We ran HSE on In2GaAlSbP3 (P1) (remark: doubtful: it includes the strain energy of another functional's geometry) and found that its E_mix (ref. In2GaAlP4 and In2GaAlSb4, both I-4) is 36.73 meV per atom.